Calculated properties

Task: estimate the PBEsol result for the band of the scissor of NH2 bonded to Si (6 modes per cell) at the reacting site before the step N-MoF5* + NH3 → N-MoF4(NH2)* + HF (earlier: MoF6 binds at N-H and loses F as HF; one surface proton had also moved) on β-Si3N4(0001) with 6.0 NH2/nm² and 6.0 NH/nm² (cell area 1.5 nm²) (remark: not checked against measurements; rough, from few k-points).
Answer: infrared intensity (per cell, summed over both in-plane directions) 44 km/mol